Computed values

Calculations on La6CoRh2Pt (R3, no. 146) with r²SCAN yield a N(EF) including spin-orbit coupling of 0.72 per eV per atom and a cohesive energy including spin-orbit coupling of 4.89 eV atom⁻¹.
Calculations on YSn5 (Pmmn) with r²SCAN yield a N(EF) including spin-orbit coupling of 0.45 per eV per atom.
Calculations on NbVNiPt (Pmmm, no. 47) with r²SCAN yield a N(EF) including spin-orbit coupling of 0.71 per eV per atom and a cohesive energy including spin-orbit coupling of 5.60 eV atom⁻¹.
Calculations on ScPtCu4 (F-43m, no. 216) with r²SCAN yield a N(EF) including spin-orbit coupling of 0.74 per eV per atom and a cohesive energy including spin-orbit coupling of 4.53 eV atom⁻¹.